| Formula | Symmetry | Functional | Result | experiment |
|---|---|---|---|---|
| tetragonal zirconium trialuminide | - | r2SCAN | density ρ 4.15 g/cm^3; energy above the convex hull of competing phases -70 meV/atom; cohesive energy 4.64 eV per atom; electronic DOS g(E_F) 0.24 per eV per atom | density 4.1 g/cm³ (tetragonal) |
| Cs₃PrN₂ | P-42₁m | r2SCAN | density ρ 2.59 g/cm^3; energy above the convex hull of competing phases 61 meV/atom; electronic DOS g(E_F) 0.68 per eV per atom | - |
| Zn3Mo2N4 | P3m1 | r2SCAN | density ρ 7.47 g/cm^3; energy above the convex hull of competing phases 23 meV/atom; cohesive energy 4.24 eV per atom; electronic DOS g(E_F) 0.04 per eV per atom | - |
| PmUSn₃ | Immm | r2SCAN | density ρ 8.87 g/cm^3; energy above the convex hull of competing phases -1 meV/atom; electronic DOS g(E_F) 0.66 per eV per atom | - |
| Mn2AlO2F3 | P-1 | r2SCAN+U | density ρ 3.75 g/cm^3; energy above the convex hull of competing phases 73 meV/atom | - |
| BaHfWO₆ | P-1 | r2SCAN | density ρ 7.52 g/cm^3; cohesive energy 6.84 eV per atom | - |
| FeAuSi₂ | P2₁ | r2SCAN | density ρ 9.23 g/cm^3; energy above the convex hull of competing phases 65 meV/atom; cohesive energy 4.50 eV per atom; electronic DOS g(E_F) 0.14 per eV per atom | - |
| Ta₂Fe₄AlSi | P4/mmm | r2SCAN | density ρ 10.56 g/cm^3; energy above the convex hull of competing phases 67 meV/atom; cohesive energy 5.64 eV per atom; electronic DOS g(E_F) 0.32 per eV per atom | - |
| SrLa₂ZnO₅ | Ccce | r2SCAN | density ρ 6.24 g/cm^3; energy above the convex hull of competing phases 34 meV/atom; cohesive energy 5.86 eV per atom | - |
| Sr₂SnC₃ | Pmmm | r2SCAN+rVV10 | density ρ 4.43 g/cm^3; energy above the convex hull of competing phases 283 meV/atom; cohesive energy 5.18 eV per atom; electronic DOS g(E_F) 0.23 per eV per atom | - |
| Co₇Pt₂B | Cmcm | r2SCAN | density ρ 11.85 g/cm^3; cohesive energy 5.11 eV per atom; electronic DOS g(E_F) 0.61 per eV per atom | - |
| B2 nickel monoaluminide | - | r2SCAN | density ρ 6.08 g/cm^3; energy above the convex hull of competing phases -58 meV/atom; cohesive energy 4.79 eV per atom; electronic DOS g(E_F) 0.39 per eV per atom | density 5.86 g/cm³ |
| CuZnV₂O₆ | C2 | r2SCAN+U | density ρ 5.05 g/cm^3; energy above the convex hull of competing phases 37 meV/atom | - |
| GeMo₂O₇ | Pnma | r2SCAN+rVV10 | density ρ 5.84 g/cm^3; energy above the convex hull of competing phases 58 meV/atom; cohesive energy 5.61 eV per atom; electronic DOS g(E_F) 0.28 per eV per atom | - |
| BaCu₂(BO₃)₂ | I-42m | r2SCAN+U | density ρ 4.22 g/cm^3; energy above the convex hull of competing phases 25 meV/atom | - |
| KCuTe | P6₃/mmc | optB86b-vdW | density ρ 4.51 g/cm^3 | - |
| ScRh3O6 | Pca21 | r2SCAN | density ρ 7.03 g/cm^3; energy above the convex hull of competing phases 28 meV/atom; cohesive energy 5.35 eV per atom | - |
| Sr₃RhO₅ | Immm | r2SCAN | density ρ 5.65 g/cm^3; energy above the convex hull of competing phases 40 meV/atom; cohesive energy 5.14 eV per atom | - |
| PdAl2O4 | C2/m | r2SCAN | density ρ 5.16 g/cm^3; energy above the convex hull of competing phases 58 meV/atom; cohesive energy 5.71 eV per atom; electronic DOS g(E_F) 0.08 per eV per atom | - |
| WGaSi | Pbcm | r2SCAN | density ρ 9.85 g/cm^3; energy above the convex hull of competing phases 116 meV/atom; cohesive energy 5.24 eV per atom; electronic DOS g(E_F) 0.40 per eV per atom | - |
| MnCu₂ | Cmme | r2SCAN | density ρ 8.09 g/cm^3; energy above the convex hull of competing phases 45 meV/atom; cohesive energy 3.69 eV per atom; electronic DOS g(E_F) 0.36 per eV per atom | - |
| Mg₃IrO₆ | R-3 | r2SCAN | density ρ 5.54 g/cm^3; energy above the convex hull of competing phases 27 meV/atom; cohesive energy 5.00 eV per atom | - |
| YSn₂TaN₄ | Pbca | r2SCAN+rVV10 | density ρ 7.38 g/cm^3; energy above the convex hull of competing phases 73 meV/atom; cohesive energy 5.76 eV per atom | - |
| Ba₃NiTe₄ | Cmcm | r2SCAN | density ρ 5.27 g/cm^3; energy above the convex hull of competing phases 38 meV/atom; cohesive energy 4.08 eV per atom; electronic DOS g(E_F) 0.26 per eV per atom | - |
| TiCo₂Zn | Fm-3m | r2SCAN | density ρ 7.86 g/cm^3; energy above the convex hull of competing phases -27 meV/atom; cohesive energy 4.19 eV per atom; electronic DOS g(E_F) 0.44 per eV per atom | - |
| In₄WO₅ | I4 | r2SCAN | density ρ 7.23 g/cm^3; energy above the convex hull of competing phases 117 meV/atom; cohesive energy 4.62 eV per atom; electronic DOS g(E_F) 0.08 per eV per atom | - |
| NdYSc2O6 | Pmc21 | r2SCAN | density ρ 5.52 g/cm^3; energy above the convex hull of competing phases 10 meV/atom | - |
| Ag₂Bi₄Se₇ | R-3m | r2SCAN+rVV10 | density ρ 7.79 g/cm^3; energy above the convex hull of competing phases 39 meV/atom; cohesive energy 3.06 eV per atom; electronic DOS g(E_F) 0.05 per eV per atom | - |
| TcNiSi₂ | Ibam | r2SCAN | density ρ 7.33 g/cm^3; energy above the convex hull of competing phases 63 meV/atom; cohesive energy 5.55 eV per atom; electronic DOS g(E_F) 0.36 per eV per atom | - |
| SrCrCoPdP₃ | P4mm | r2SCAN | density ρ 5.13 g/cm^3; energy above the convex hull of competing phases 278 meV/atom; cohesive energy 3.99 eV per atom; electronic DOS g(E_F) 0.23 per eV per atom | - |
| Fe3CoIr2 | P-3m1 | r2SCAN | density ρ 13.00 g/cm^3; energy above the convex hull of competing phases 36 meV/atom; cohesive energy 5.67 eV per atom; electronic DOS g(E_F) 0.82 per eV per atom | - |
| Sc₁₆RhGa₆Al₉ | Fm-3m | r2SCAN | density ρ 4.10 g/cm^3; energy above the convex hull of competing phases 72 meV/atom; cohesive energy 4.28 eV per atom; electronic DOS g(E_F) 0.35 per eV per atom | - |